Computed values

* Ag₂Co₂In₃Sb₃ in P3m1, -1.2% uniaxial strain along [1-100]: HSEsol+SOC density of states within about 0.2 eV of the Fermi energy 0.356 states/eV per atom, E_strain 0.567 meV per atom, uniaxial normal stress (compression negative) -0.771 GPa
* La2Au6Al in P-3m1, +1.6% uniaxial strain along [0001]: r2SCAN+rVV10+SOC density of states within about 0.2 eV of the Fermi energy 0.431 states/eV per atom
* Fe₃Si₂ in R3̄m, -0.75% biaxial strain in the (0001) plane: PBEsol density of states within about 0.2 eV of the Fermi energy 0.721 states/eV per atom, spin polarisation of the electronic states near the Fermi level -51.30 %, largest on-site spin moment 1.572 μB, average in-plane stress (tensile positive) -3.824 GPa
* AlCoIrTi in F4̄3m: LDA density of states within about 0.2 eV of the Fermi energy 0.589 states/eV per atom, average band velocity magnitude at E_F 2.797 10⁵ m/s, spin polarisation of the electronic states near the Fermi level 15.83 %, largest on-site spin moment 0.739 μB
* Fe2Co5Ni in I4/mmm, -1% uniaxial strain along [001]: PBEsol density of states within about 0.2 eV of the Fermi energy 1.031 states/eV per atom, spin polarisation of the electronic states near the Fermi level -54.36 %, largest on-site spin moment 2.533 μB, magnetocrystalline anisotropy energy E_MCA (positive favors an easy axis) -0.009 meV per atom, magnetocrystalline anisotropy constant K (K > 0 for an easy axis) -0.141 MJ/m³, M_orb for the most magnetic atomic species 0.047 μB
* Mg2Ni3Si in R-3m, -3% uniaxial strain along [0001]: HSE06 density of states within about 0.2 eV of the Fermi energy 0.206 states/eV per atom
* AlCoNi₂ in P4/mmm, on the lattice of CoNi2Ga: HSE06 density of states within about 0.2 eV of the Fermi energy 0.315 states/eV per atom, spin polarisation of the electronic states near the Fermi level -23.28 %, largest on-site spin moment 1.865 μB
* RuTaW₆ in P4/mmm: rev-vdW-DF2 density of states within about 0.2 eV of the Fermi energy 0.709 states/eV per atom